Calculated properties

[SOGGA11] BeO (space group P42/mnm): median optical transition energy E_med = 14.03 eV
[GW (G0W0 from HSE06)] triclinic KNa3H4S4 (space group P1): median optical transition energy E_med = 10.62 eV
[HSE06] La3LuW6O24 (space group P1): median optical transition energy E_med = 9.691 eV
[LDA] monoclinic Ga2B3P5 (space group Cm): median optical transition energy E_med = 4.939 eV
[HSE06] tetragonal Ag2AuVTe4 (space group P-42m): median optical transition energy E_med = 4.065 eV
[PBEsol] rhombohedral La2Cu2SO3 (space group R-3m): median optical transition energy E_med = 5.479 eV
[HSE06] monoclinic Cd2Hg2MgZn5Se10 (space group Pm): median optical transition energy E_med = 5.967 eV
[M11-L] β-cristobalite-type GeO2 (space group I-42d): median optical transition energy E_med = 10.62 eV